{"formula": "the gas-phase dissociative electron attachment e⁻ + YH(vinyl)2 → YH(vinyl) + C2H3⁻", "xc": "ωB97M-V//ωB97X-D3(BJ)", "remark": "not checked against measurements", "thermodynamic energy threshold E_thr at 0 K [eV]": 2.93}
{"formula": "α-cristobalite SiO2(101) with 2.4 OSiMe3 and 2.4 OH per nm²", "case": "surface Si atom (bonded to O and 2 C, and to O of the adsorbate; 1.4 Å below the adsorbate-free surface's top heavy atom) beside reacted RuO4 (turned into CH3O4Ru (with CH3 from the slab, on Si)), coverage 0.61 per nm²", "xc": "PBEsol ΔSCF on r²SCAN+rVV10 geometries", "remark": "its lab check passed, but had no case like this; one of several forms of this termination; other products may be lower", "Si 2p3/2 XPS binding energy referred to the vacuum level of the surface before adsorption and calibrated to a single measured peak [eV]": 106.35, "Si 2p3/2 binding energy shift relative to the substrate peak [eV]": -1.23}
{"formula": "layered hexagonal GaN alloyed with Sc (41.7% of the cation sublattice), flat layers imposed", "case": "Ga28Sc20N48 SQS supercell, one configuration, coherent with wurtzite (0001) at -2% biaxial strain", "xc": "HSE06 on r²SCAN+rVV10 geometries", "remark": "not checked against measurements", "total energy difference with respect to the wurtzite-phase film [meV per formula unit]": 396.3}
{"formula": "gas-phase dissociative ionization e⁻ + Rh(thd)(CO)2 → Rh(thd)(CO) + CO⁺ + 2 e⁻", "case": "thd: 2,2,6,6-tetramethyl-3,5-heptanedionato", "xc": "r²SCAN-D4//ωB97X-D3(BJ)", "remark": "not checked against measurements", "thermodynamic energy threshold E_thr at 0 K [eV]": 16.30}
{"formula": "single titanium adatom on a bare AlN(10-10) surface", "xc": "transition-state theory on HSE06//r²SCAN+rVV10 with r²SCAN+rVV10's prefactor", "remark": "the same calculation in r2SCAN+rVV10 missed its lab check on barriers; the adatom is metastable, as it's lower once it enters or rearranges the surface; the program warned about an electronic state; assumes that the spin changes freely along the path", "surface-diffusion hop rate per path, lowest-barrier direction, 25 °C [s⁻¹]": 34, "surface-diffusion hop rate per path, lowest-barrier direction, 100 °C [s⁻¹]": 6700, "surface-diffusion hop rate per path, lowest-barrier direction, 250 °C [s⁻¹]": 2.8e+06, "surface-diffusion hop rate per path, lowest-barrier direction, 400 °C [s⁻¹]": 7.7e+07}
{"formula": "an O vacancy near the interface of Al2O3 on cation-terminated In0.5Ga0.5As(001)", "case": "0.1 Å into the In0.5Ga0.5As from interface 1, the upper cation-terminated (001) face of In0.5Ga0.5As against Al2O3, total charge +1, reaction: H in the O vacancy → the vacancy + H on a nearby anion", "xc": "HISS + transition-state theory with a kT/h prefactor", "remark": "one path at one site in one model; not checked against measurements", "log₁₀ of the forward reaction rate (s⁻¹) including zero-point energy at 125 °C": -8.1, "log₁₀ of the forward reaction rate (s⁻¹) including zero-point energy at 400 °C": 0.7, "log10(k_reverse [s⁻¹]) at 125 °C, incl. ZPE": -8.3, "log10(k_reverse [s⁻¹]) at 400 °C, incl. ZPE": 0.6}
{"formula": "niobium", "sg": "Im-3m", "case": "(110)[1-11] shear loading, all other σij = 0", "xc": "r2SCAN meta-GGA", "remark": "the structure may change to another form before the highest stress", "shear-induced dilatation at 2.4% shear strain [%]": 0.0, "shear-induced dilatation at 3.5% shear strain [%]": 0.1, "shear-induced dilatation at 5.2% shear strain [%]": 0.1, "shear-induced dilatation at 7% shear strain [%]": 0.1, "shear-induced dilatation at 10.5% shear strain [%]": 0.3, "shear-induced dilatation at 14% shear strain [%]": 0.5}
{"formula": "reaction Ir(MeCp)(cod)* → Ir(cod)* + (MeCp)* on Ir(111) precovered with 0.6 (MeCp) per nm²", "case": "1.61 nm² cell, cod: 1,5-cyclooctadiene", "xc": "harmonic transition-state theory on r²SCAN+rVV10//rev-vdW-DF2", "remark": "the same calculation in rev-vdW-DF2 missed its lab check on clean surfaces' barriers; any barrier to entering the layer is left out; the saddle is mainly another motion than the bond's breaking; may be too fast, as any rise to the separated fragments isn't counted", "log10 of the probability of reaction per impinging gas molecule at 300 °C, provided the layer does not block it": -0.3}
{"formula": "Si-Si bond cleavage in Si(SiH3)(OH)2-SiH3 (a cluster model of silicon) by NH3 in aqueous solution", "case": "3 extra explicit H2O, [etchant] = 1 M, associative pathway", "xc": "ωB97M-V/C-PCM//B3LYP-D4", "remark": "this method missed its lab check; the change with temperature is unreliable", "log10 of the reaction rate per bond in 1/s from the Eyring equation at 80 °C with 1 M etchant": -2.6}
{"formula": "monoclinic HfO2", "sg": "P21/c", "case": "Sn on Hf's site next to a vacancy of O, on the O site with 3 Hf neighbours at a mean 2.08 Å, net spin 1 μB at charge -1 and 0 μB at charge -2", "xc": "HISS", "remark": "such barriers missed their lab check, and real ones can be far lower", "ΔEb for electron capture, q = -1 (classical, from potential energy curves along the configuration coordinate) [eV]": 0.00, "Marcus barrier for conduction-band electron capture by the -1 charge state [eV]": 0.00}
{"formula": "gas-phase dissociation HfCp2Me → HfCpMe + Cp", "xc": "r²SCAN-D4//ωB97X-D3(BJ)", "remark": "not checked against measurements", "energy required to break the bond at T = 0 K [eV]": 4.64}
{"formula": "amorphous Si3N4 surface with 4.3 NH2 and 4.3 NH groups per nm²", "case": "surface Si atom (bonded to 4 N; 3.5 Å below the adsorbate-free surface's top heavy atom) beside reacted InMe3 (split into C2H6In (on N) and CH3 (on Si)), θ = 0.86 nm⁻²", "xc": "PBEsol ΔSCF on r²SCAN+rVV10 geometries", "remark": "its lab check passed, but had no case like this; one small patch, and a learned potential made the glass; the surface is metastable, as it has a lower form; other products may be lower", "Si 2p3/2 XPS binding energy referred to the vacuum level of the surface before adsorption and calibrated to a single measured peak [eV]": 105.09, "Si 2p3/2 binding energy shift relative to the substrate peak [eV]": -0.02}
{"formula": "lutetium-doped ZrO2, monoclinic P21/c polymorph, 12.5% cation-site substitution, 3.12% of O sites vacant as compensation", "case": "no applied stress, one SQS realization with cell contents Zr28Lu4O62", "xc": "r²SCAN+rVV10", "remark": "not checked against measurements", "mean optical dielectric constant": 4.73}
{"formula": "β-Ga2O3 (space group C2/m) doped with 1.6×10²¹ cm⁻³ Ce (4.17% substitution on the Ga sublattice)", "case": "neutral impurity under periodic boundary conditions, site surrounded by 6 O, site-symmetry group m (Cs), cell held at the undoped r2SCAN lattice, without spin-orbit coupling", "xc": "TASK on r²SCAN geometries", "remark": "not checked against measurements", "calculated undoped host band gap [eV]": 4.058}
{"formula": "rhombohedral bismuth telluride", "case": "B_i", "xc": "HSE06 hybrid DFT", "d_min(B–Te), q = +3 [Å]": 2.27, "d_min(B–Te), q = +1 [Å]": 2.29}
{"formula": "clean platinum (111) surface", "case": "reaction [C5H6O2]H* + HfCl4 → [C5H6O2]HfCl3* + HCl at a full inhibitor layer of acetylacetone (enol) (bound by Hacac → C5H7O2* + ½ H2; 2.4 per nm²), supercell area of 1.67 nm²", "xc": "optB88-vdW//r²SCAN+rVV10", "remark": "not checked against measurements", "transition-state energy referenced to the reactants at infinite separation [eV]": -0.35, "surface reaction barrier starting from the adsorbed state [eV]": 0.64, "ΔE, separated reactants → separated products [eV]": -0.28}
{"formula": "dinickel silicide", "sg": "Pnma", "case": "Cl_Ni, 4c Ni position, closest atom Si at 2.29 Å", "xc": "DFT (PBEsol)", "remark": "not checked against measurements", "formation energy above that of the most favorable Cl site, at the Ni-rich extreme where the formation energy of a native defect falls to zero [eV]": 2.62, "formation energy above that of the most favorable Cl site, at the Si-rich extreme where the formation energy of a native defect falls to zero [eV]": 0.07, "defect formation energy relative to the lowest-energy Cl site, with chemical potentials halfway between their extremes [eV]": 0.98}
{"formula": "gallium zinc oxide (amorphous, 1 Ga per 2 Zn)", "case": "Ga atom (bonded to 4 O and 1 H; to 5 O without the defect; 1.85 Å from the defect) at an O vacancy holding two H (charge +2; as one H on metal and a hydroxyl; the missing O was bonded to 1 Ga and 3 Zn; nearest metals Ga at 1.9 Å, Zn at 1.9 Å, Zn at 2.1 Å, Zn at 2.8 Å and Zn at 3.3 Å)", "xc": "r2SCAN meta-GGA", "remark": "not checked against measurements; a learned potential made the glass; without the cell's charged background, about 0.2 eV higher per unit of positive charge; with the core hole its sign may differ", "initial-state Ga 1s binding energy relative to the average for gallium in the defect-free film [eV]": 0.42, "initial-state gallium 1s core-electron binding energy minus that of the same atom without the defect [eV]": 0.27}
{"formula": "RuAl (CsCl prototype), Σ3 (111)[1-10] symmetric tilt GB, C interstitial", "case": "1 solute atom per 0.62 nm²", "xc": "r2SCAN meta-GGA", "remark": "not checked against measurements; the fracture surfaces are metastable", "Rice-Wang strengthening energy per solute atom (positive = strengthening, negative = embrittling), solute in its most stable site on either fracture surface [eV]": -1.86, "change in work of separation per unit area (solute at its most stable site on either fracture surface) [J m⁻²]": -0.48, "E(solute at its most stable site on either fracture surface) − E(solute on an interstitial site in bulk RuAl) [eV]": -1.45}
{"formula": "clean C54-TiSi2(001)", "case": "reaction [C4H12NSi]* + Hf(NMe2)4 → NMe2* + [C4H12NSi]Hf(NMe2)3* (Hf(NMe2)4 = tetrakis(dimethylamido)hafnium) at a full inhibitor layer of bis(dimethylamino)dimethylsilane (bound by SiMe2(NMe2)2 → SiC4H12N* + C2H6N*; 1.3 per nm²), surface cell area 1.57 nm², p = 10 Pa", "xc": "transition-state theory on r²SCAN+rVV10", "remark": "not checked against measurements; from a constrained structure, not a true saddle; other bonds change too; the final products' energy is unknown; the slab has a lower form; with estimated vibrations", "log₁₀ of the net reaction rate per surface site (s⁻¹) at 150 °C, side reactions ignored": -42.0, "log₁₀ of the net reaction rate per surface site (s⁻¹) at 250 °C, side reactions ignored": -35.3, "log₁₀ of the net reaction rate per surface site (s⁻¹) at 350 °C, side reactions ignored": -30.8}
{"formula": "model ruthenium native oxide, disordered RuO2 on Ru(0001), OH density 3.8 per nm²", "case": "reaction Ru(tmm)(CO)3 → Ru(tmm)(CO)2* + CO (Ru(tmm)(CO)3 = tricarbonyl(trimethylenemethane)ruthenium), surface cell area 1.57 nm², p = 10 Pa", "xc": "transition-state theory on rev-vdW-DF2//r²SCAN+rVV10", "remark": "this method missed its lab check on sticking probabilities; its electronic state is in doubt; one patch of a glass that a learned potential made; other bonds change too; with estimated vibrations", "log10 of the probability of reaction per gas-surface collision at 250 °C": -11.4}
{"formula": "Mo thermal ALD on Mo(110) with Mo(N(CH3)2)4 as the precursor and CH3CH(CH3)OH as the co-reactant", "case": "doses: 10 Pa for 2 s then 100 Pa for 10 s, with 5 s purges", "xc": "a mean-field microkinetic model on rev-vdW-DF2 (worse than guessing on published processes)", "remark": "this model missed its lab check; the model has no sink for the precursor's carbon, so any that stays limits growth; saturation is unsure, as dense layers rebuild the surface; no growth of Mo, with solid MoC favoured; that may be false, as this functional puts deposition too far uphill", "net Mo loading per cycle at T = 400 °C [atoms/nm²]": 0.00}
{"formula": "wurtzite Al0.83Sc0.17N containing 12.5 at.% gadolinium relative to total cations", "case": "cell and ions relaxed to zero stress, one Al34Sc8Gd6N48 SQS cell, single ferroelectric domain", "xc": "HSE06 hybrid DFT", "remark": "not checked against measurements", "elastic stiffness coefficient c11 (Voigt notation) [GPa]": 286, "elastic stiffness coefficient c12 (Voigt notation) [GPa]": 142, "elastic stiffness coefficient c13 (Voigt notation) [GPa]": 124, "elastic stiffness coefficient c33 (Voigt notation) [GPa]": 234, "elastic stiffness coefficient c44 (Voigt notation) [GPa]": 93}
{"formula": "surface reaction Ta(NH)Br5* → TaBr5* + NH* on the N termination of ε-phase TaN(10-11)", "xc": "harmonic transition-state theory on r²SCAN+rVV10//rev-vdW-DF2", "remark": "the same calculation in rev-vdW-DF2 missed its lab check on barriers; only an estimate, as no saddle converged; a reactant or product has no intact minimum; further bonds break past the saddle", "log10(k1/s⁻¹), forward step, T = 200 °C": 5.8, "log10(k1/s⁻¹), forward step, T = 300 °C": 6.9, "log10(k1/s⁻¹), forward step, T = 400 °C": 7.8}